1. Ga2Te3(13-3) surface in Cc: r2SCAN surface energy 0.36 J m-2
2. pilsenite (Bi4Te3) in R-3m, (10-17) surface: r2SCAN+rVV10 surface energy 0.43 J m-2
3. Tl3S2(10-1) surface in P21: r2SCAN+rVV10 surface energy 0.29 J m-2
4. alpha-Mg2V2O7(010) surface: r2SCAN+rVV10 surface energy 0.79 J m-2
5. gurimite (Ba3V2O8), (01-15) facet: r2SCAN+rVV10 surface energy 0.80 J m-2
6. Rb3Mn2Br7 in I4/mmm, (001) surface: r2SCAN surface energy 0.09 J m-2
7. Tl2Ir2O7(211) surface in Fd-3m: r2SCAN surface energy 1.34 J m-2
8. Li2Ti4O9 in P-3c1, (10-12) surface: r2SCAN surface energy 1.18 J m-2
9. Sc2C(0001) surface in P-3m1: r2SCAN surface energy 0.97 J m-2
10. PaPt2Al(210) surface in Fm-3m: r2SCAN (remark: perhaps lowered by a distortion) surface energy 1.05 J m-2
11. PaSc3Os4(321) surface in Im-3m: r2SCAN surface energy 2.27 J m-2
12. Ag4Zn3Al2(001) surface in P-1: r2SCAN surface energy 0.85 J m-2
13. NbMo6(10-14) surface in R-3m: r2SCAN surface energy 3.19 J m-2
14. LiCo3Ga4(112) surface in Pmmm: r2SCAN surface energy 1.13 J m-2
15. Rb2PdP2(100) surface in Cmcm: r2SCAN (remark: perhaps lowered by a distortion) surface energy 0.37 J m-2
16. Sc4HfN4(10-14) surface in R-3m: r2SCAN surface energy 1.87 J m-2
17. TbS2(001) surface in P4/nmm: r2SCAN+rVV10 surface energy 0.75 J m-2
18. Zr3TiO8 in I-42m, (112) surface: r2SCAN surface energy 1.39 J m-2
19. Hg3BeTe4(001) surface in I-42m: r2SCAN+rVV10 surface energy 0.30 J m-2
20. Mo7Tc(111) surface in P4/mmm: r2SCAN surface energy 3.26 J m-2
21. TbAg3Te3(2-1-13) surface in R-3: r2SCAN+rVV10 surface energy 0.41 J m-2
22. YSc2O4(001) surface in Cmcm: r2SCAN surface energy 1.39 J m-2
23. Tl2P2S6(010) surface in Immm: r2SCAN+rVV10 surface energy 0.27 J m-2
24. Be2InSbN4 in Pmn21, (120) surface: r2SCAN surface energy 1.19 J m-2